First-principles data

amorphous InGaZnO4 (a-InGaZnO4), Zn atom (bonded to 4 O; 3.38 Å from the defect) at interstitial H (charge -1; as a hydroxyl; nearest metals In at 2.5 Å, In at 2.5 Å, In at 2.6 Å, Zn at 2.9 Å and Ga at 3.1 Å) by LAK on r2SCAN geometries (remark: such values missed their lab check; a learned potential made the glass; metals trap two of the electrons, and in HSE06 such forms are almost never as stable as charge +1; includes a lasting rearrangement of the glass) → nuclear quadrupole coupling constant C_Q of ⁶⁷Zn 15.9 MHz